Calculated properties

Crystal	Symmetry	Method	Average Ge-site bond length (6 nearest neighbors) [Å]
Mg₂ZrGeN₄	P2/m, #10	DFT-r2SCAN	2.117